Task: estimate the r²SCAN shifted to the HSE06 gap + spin-orbit coupling result for Tl2SrBe2F8 (space group C2).
Answer: index of refraction at 589 nm for light polarized perpendicular to the ab-plane 1.69, na(589 nm) 1.73 and index of refraction along b at a wavelength of 589 nm 1.73

Q: What does r²SCAN shifted to the HSE06 gap give for Zn(IO3)2 (space group P2_1, no. 4)?
A: The index of refraction along b at a wavelength of 589 nm is 1.91, the n(589 nm) at 18° from the a axis is 2.11 and the n at 589 nm along the indicatrix axis 18° from the crystallographic c axis is 2.12.

Q: What does r²SCAN shifted to the HSE06 gap give for Dy2O3 (space group P-3m1)?
A: The n(E ⊥ c) at 589 nm is 2.04 and the real part of the refractive index for E ∥ c at 589 nm is 2.00.
Experiment gives Dy2O3 (C, Ia-3) a refractive index of 1.974 (at 589 nm). Experiment gives Dy2O3 (Ia-3) a refractive index of 2.09.

Q: What does r²SCAN shifted to the HSE06 gap give for Tl2TiGe3O9 (space group P6_3/m, no. 176)?
A: The n(E ⊥ c) at 589 nm is 2.06 and the real part of the refractive index for E ∥ c at 589 nm is 2.10.

Q: What does r²SCAN+rVV10 shifted to the HSE06 gap give for H2Te2O3F4 (space group Fdd2, no. 43)?
A: The na(589 nm) is 1.80, the index of refraction along b at a wavelength of 589 nm is 1.81 and the real part of the refractive index for E ∥ c at 589 nm is 1.72.

Q: What does r²SCAN+U+rVV10 shifted to the HSE06 gap give for CsHgVBr6 (space group C2, no. 5)?
A: The n at 589 nm along the indicatrix axis 26° from the crystallographic c axis is 1.89, the n(589 nm) at 27° from the a axis is 1.99 and the RI (λ = 589 nm, close to the ac-plane normal) is 2.01.

Q: What does r²SCAN+U+rVV10 shifted to the HSE06 gap give for Fe3Sb2O4Br4 (space group Cmce, no. 64)?
A: The na(589 nm) is 2.25, the index of refraction along b at a wavelength of 589 nm is 2.07 and the real part of the refractive index for E ∥ c at 589 nm is 2.12.

Task: estimate the r²SCAN+rVV10 shifted to the HSE06 gap result for K3Ac2BiSe6 (space group C2/m, no. 12).
Answer: index of refraction at 589 nm for light polarized perpendicular to the ab-plane 2.46, index of refraction along b at a wavelength of 589 nm 2.65 and na(589 nm) 2.65